DFT results

VMoNbS₆, neutral S vacancy (next to 1 Nb and 2 V) in a sheet, 27-atom cell by HSE06 hybrid DFT (remark: doubtful: the k-points may have missed a band edge, or a crossing of bands) → ionization potential 6.27 eV
orthorhombic LaCN₂F (Cmcm), (100)-oriented surface, 3.8 Å film by r2SCAN meta-GGA → ionization potential 6.49 eV